compound, system, method, result
gaseous SnF4(thf), name: tetrafluoro(tetrahydrofuran)tin, ωB97X-D3(BJ), energy of zero-point vibrations 3.504 eV
gaseous Rh(acac)3⁺, "doublet, cation of: tris(acetylacetonato)rhodium", ωB97X-D3(BJ), energy of zero-point vibrations 9.322 eV
gaseous RhHCl2⁻, "doublet, anion of: dichlorohydridorhodium", ωB97X-D3(BJ), energy of zero-point vibrations 0.229 eV
gaseous SiMe2(SMe)⁺, "singlet, cation of: (methanethiolato)dimethylsilicon", ωB97X-D3(BJ), energy of zero-point vibrations 3.102 eV
gaseous Ti(NH2)2(NMe2)2⁻, "doublet, anion of: diamidobis(dimethylamido)titanium", ωB97X-D3(BJ), energy of zero-point vibrations 5.698 eV
gaseous Se(NH2)⁻, "singlet, anion of: amidoselenium", ωB97X-D3(BJ), energy of zero-point vibrations 0.689 eV
gaseous RuMe(CO)⁺, "triplet, cation of: carbonyl(methyl)ruthenium", ωB97X-D3(BJ), energy of zero-point vibrations 1.184 eV; lowest harmonic vibrational wavenumber 44 cm^-1; highest harmonic frequency ω_max 3158 cm^-1
gaseous AlH2(OH)⁺, "doublet, cation of: dihydrido(hydroxo)aluminium", ωB97X-D3(BJ), energy of zero-point vibrations 0.581 eV; lowest harmonic vibrational wavenumber 188 cm^-1; highest harmonic frequency ω_max 3995 cm^-1